* chalcopyrite zinc germanium dinitride, (1 1 0) face, 6.4 Å slab: PBEsol surface energy γ 1.85 J m⁻²